{"compound": "IrInNa2S4", "space_group": "R-3m", "method": "r2SCANh", "energy of formation [eV/atom]": -1.0}